DFT results

Crystal & Case & Functional & Remark & out-of-plane IR intensity per cell [km/mol] \\
\hline
α-cristobalite SiO$_2$(101) surface with 4.9 single silanol groups per nm² & band of the bend of OH bonded to Hf and Si (one mode per cell) at the reacting site after the step Hf-O-H* + SiH3(NiPr2) → Hf-O-SiH3* + HNiPr2 (earlier: HfCl4 binds at O-H and loses Cl as HCl, then H2O replaces the grafted group's Cl with OH, releasing HCl (three times)), 1.6 nm² surface cell & rev-vdW-DF2 & not checked against measurements; the product may have lower forms & 8.6 \\